Computed values

adsorbate-free GaN(10-10), ordered monolayer of the carboxylic acid C9H18O2 (R-COOH → RCOO* + H*, R = octyl, H* on a surface anion), surface density 4.06 molecules per nm², 2 in each cell by rev-vdW-DF2 (remark: this kind of calculation missed its lab check; such changes were mostly too negative) -> work function change upon coating (vacuum level shift, no band bending) -0.88 eV
pristine (111) facet of Rh, ordered monolayer of the carboxylic acid C7H5F9O2 (R-COOH → RCOO* + ½ H2, R = 1H,1H,2H,2H-perfluorohexyl), surface density 2.3 molecules per nm², 1 in each cell by optB88-vdW on rev-vdW-DF2 geometries (remark: this kind of calculation missed its lab check; such changes were mostly too negative; noisy by about 0.05 eV) -> ΔΦ -0.71 eV
clean wurtzite ZnO(10-10) slab, ordered monolayer of the sulfonic acid C18H38O3S (R-SO3H → RSO3* + H*, R = octadecyl, H* on a surface anion), surface density 3.98 molecules per nm², 2 in each cell by rev-vdW-DF2 (remark: this kind of calculation missed its lab check; such changes were mostly too negative) -> work function change upon coating (vacuum level shift, no band bending) -0.12 eV
unpassivated (010) face of β-Ga2O3, ordered monolayer of the amine C4H11N (R-NH2 → RNH2*, R = butyl), surface density 4.37 molecules per nm², 3 in each cell by r²SCAN+rVV10 on rev-vdW-DF2 geometries (remark: this kind of calculation missed its lab check; such changes were mostly too negative; includes a rearrangement of the surface) -> work function change upon coating (vacuum level shift, no band bending) -2.44 eV